{"formula": "clean Ir(111) single-crystal surface", "case": "ordered monolayer of the phosphonic acid C6H6F9O3P (R-PO(OH)2 → RPO3H* + ½ H2, R = 1H,1H,2H,2H-perfluorohexyl), 2.24 molecules per nm², 1 per cell", "xc": "rev-vdW-DF2", "remark": "not checked against measurements", "bare-surface work function Φ0 [eV]": 5.79}
{"formula": "adsorbate-free RuO2(110)", "case": "ordered monolayer of the carboxylic acid C9H18O2 (R-COOH → RCOO* + H*, R = octyl, H* on a surface anion), 2.55 molecules per nm², 1 per cell", "xc": "r²SCAN+rVV10 on rev-vdW-DF2 geometries", "remark": "not checked against measurements; r2SCAN+rVV10's magnetism here may be an artefact", "bare-surface work function Φ0 [eV]": 5.61}